CaIn2O4 (P2_1/m) was studied in hybrid DFT (HSE06) (remark: doubtful: it includes the strain energy of another functional's geometry), where its formation energy from the elements equals -1.95 eV atom⁻¹. K2GaO2F (P-3m1) was studied in DFT (PBEsol), where its formation energy from the elements equals -2.00 eV atom⁻¹.